| Formula | Symmetry | Method | mh* along b [m₀] | Hole effective mass at 18 degrees from the crystallographic c direction [m₀] |
|---|---|---|---|---|
| monoclinic Cl₈ORe₂ | C2/m | r2SCAN+rVV10 | 2.6 | 34 |